First-principles data

Q: What does PET-OMat-S (machine-learned potential) give for NaLiHfF₆ (space group P312, No. 149)?
A: The polycrystalline shear modulus in the Voigt-Reuss-Hill approximation is 25.90 GPa, the Young's modulus E in the Hill approximation is 66.21 GPa, the elastic modulus C11 is 77.02 GPa, the elastic modulus C12 is 31.38 GPa, the elastic modulus C13 is 35.16 GPa and the elastic modulus C33 is 92.77 GPa.

Q: What does MACE-MPA-0 (machine-learned potential) give for LaCuSO (space group R3m, No. 160)?
A: The polycrystalline shear modulus in the Voigt-Reuss-Hill approximation is 15.34 GPa, the Young's modulus E in the Hill approximation is 42.91 GPa, the elastic modulus C11 is 96.77 GPa, the elastic modulus C12 is 47.14 GPa, the elastic modulus C13 is 52.27 GPa and the elastic modulus C33 is 151.9 GPa.

Q: What does PBEsol give for RaPtCl6 (space group R-3m)?
A: The polycrystalline shear modulus in the Voigt-Reuss-Hill approximation is 10.79 GPa, the Young's modulus E in the Hill approximation is 28.20 GPa, the elastic modulus C11 is 28.35 GPa, the elastic modulus C12 is 15.93 GPa and the elastic modulus C13 is 19.60 GPa.

Task: estimate the PET-OMAD-S (machine-learned potential) result for Ba₄BiI₅ (space group Immm, No. 71).
Answer: polycrystalline shear modulus in the Voigt-Reuss-Hill approximation 8.32 GPa, Young's modulus E in the Hill approximation 21.27 GPa, polycrystalline Poisson's ratio ν (Hill average) 0.278, polycrystalline longitudinal sound velocity 2.358 km s⁻¹, polycrystalline transverse sound velocity 1.307 km s⁻¹ and Debye temperature (elastic) 119.7 K

Q: What does PET-MAD-S 1.6 (machine-learned potential) give for BaSnAs (space group P2₁/m, No. 11)?
A: The polycrystalline shear modulus in the Voigt-Reuss-Hill approximation is 17.79 GPa, the Young's modulus E in the Hill approximation is 45.67 GPa, the polycrystalline Poisson's ratio ν (Hill average) is 0.283, the polycrystalline longitudinal sound velocity is 3.253 km s⁻¹, the polycrystalline transverse sound velocity is 1.788 km s⁻¹ and the Debye temperature (elastic) is 185.2 K.

Q: What does r²SCAN+rVV10 give for SnGe3O6 (space group R3)?
A: The polycrystalline shear modulus in the Voigt-Reuss-Hill approximation is 26.50 GPa, the Young's modulus E in the Hill approximation is 68.25 GPa, the elastic modulus C11 is 207.9 GPa, the elastic modulus C12 is 72.65 GPa and the elastic modulus C13 is 17.44 GPa.

Task: estimate the PET-OMat-S (machine-learned potential) result for NiTi₂Te₄ (space group C2/m, No. 12).
Answer: polycrystalline shear modulus in the Voigt-Reuss-Hill approximation 32.26 GPa, Young's modulus E in the Hill approximation 82.66 GPa, polycrystalline Poisson's ratio ν (Hill average) 0.281, polycrystalline longitudinal sound velocity 3.927 km s⁻¹, polycrystalline transverse sound velocity 2.167 km s⁻¹ and Debye temperature (elastic) 253.0 K

Task: estimate the SevenNet-0+D3(BJ) (machine-learned potential) result for ordered HfSn₀.₅Si₀.₅O₄ (space group Imm2, No. 44).
Answer: polycrystalline shear modulus in the Voigt-Reuss-Hill approximation 91.29 GPa, Young's modulus E in the Hill approximation 239.5 GPa, polycrystalline Poisson's ratio ν (Hill average) 0.312, polycrystalline longitudinal sound velocity 6.570 km s⁻¹, polycrystalline transverse sound velocity 3.437 km s⁻¹ and Debye temperature (elastic) 509.9 K

Q: What does PET-OMat-S (machine-learned potential) give for Y3Ru2Pb (space group P4/mmm)?
A: The polycrystalline shear modulus in the Voigt-Reuss-Hill approximation is 31.76 GPa, the Young's modulus E in the Hill approximation is 83.75 GPa, the elastic modulus C11 is 151.4 GPa, the elastic modulus C12 is 42.81 GPa, the elastic modulus C13 is 55.26 GPa and the elastic modulus C33 is 94.29 GPa.

Task: estimate the PET-MAD-S 1.6 (machine-learned potential) result for TaAsS (space group Immm, No. 71).
Answer: polycrystalline shear modulus in the Voigt-Reuss-Hill approximation 73.10 GPa, Young's modulus E in the Hill approximation 183.7 GPa, polycrystalline Poisson's ratio ν (Hill average) 0.257, polycrystalline longitudinal sound velocity 4.958 km s⁻¹, polycrystalline transverse sound velocity 2.837 km s⁻¹ and Debye temperature (elastic) 361.1 K

Q: What does SevenNet-0 (machine-learned potential) give for CaLuSeS (space group P4mm, No. 99)?
A: The polycrystalline shear modulus in the Voigt-Reuss-Hill approximation is 32.75 GPa, the Young's modulus E in the Hill approximation is 84.82 GPa, the elastic modulus C11 is 105.6 GPa, the elastic modulus C12 is 65.07 GPa, the elastic modulus C13 is 33.92 GPa and the elastic modulus C33 is 144.0 GPa.

Task: estimate the PET-OMat-S (machine-learned potential) result for Mg3Y3RhCuZn (space group P-62m).
Answer: polycrystalline shear modulus in the Voigt-Reuss-Hill approximation 24.99 GPa, Young's modulus E in the Hill approximation 65.57 GPa, maximum zone-centre phonon frequency ω_max of the modelled cell 278.4 cm⁻¹, ΔE relative to the P6̄ configuration 5.454 meV per atom, polycrystalline Poisson's ratio ν (Hill average) 0.312 and polycrystalline longitudinal sound velocity 4.342 km s⁻¹

Task: estimate the PET-OMat-S (machine-learned potential) result for Zr₅Tl (space group P6̄2m, No. 189).
Answer: polycrystalline shear modulus in the Voigt-Reuss-Hill approximation 42.70 GPa, Young's modulus E in the Hill approximation 110.5 GPa, ΔE relative to Cmmm 47.58 meV per atom, polycrystalline Poisson's ratio ν (Hill average) 0.294, polycrystalline longitudinal sound velocity 4.302 km s⁻¹ and polycrystalline transverse sound velocity 2.325 km s⁻¹

Task: estimate the r²SCAN result for LiTiRhSn (space group F4̄3m, No. 216).
Answer: polycrystalline shear modulus in the Voigt-Reuss-Hill approximation 65.26 GPa, Young's modulus E in the Hill approximation 169.2 GPa, elastic modulus C11 193.4 GPa, elastic modulus C12 111.1 GPa and elastic modulus C44 88.88 GPa

Task: estimate the BEEF-vdW result for GeBr₂ (space group P3̄m1, No. 164).
Answer: polycrystalline shear modulus in the Voigt-Reuss-Hill approximation 7.28 GPa, Young's modulus E in the Hill approximation 18.70 GPa, elastic modulus C11 38.81 GPa, elastic modulus C12 10.61 GPa and elastic modulus C13 6.88 GPa

Q: What does MACE-MPA-0 (machine-learned potential) give for Cu₂ZnTiTe₄ (space group Aem2, No. 39)?
A: The polycrystalline shear modulus in the Voigt-Reuss-Hill approximation is 11.40 GPa, the Young's modulus E in the Hill approximation is 31.34 GPa, the polycrystalline Poisson's ratio ν (Hill average) is 0.374, the polycrystalline longitudinal sound velocity is 3.226 km s⁻¹, the polycrystalline transverse sound velocity is 1.445 km s⁻¹ and the Debye temperature (elastic) is 158.8 K.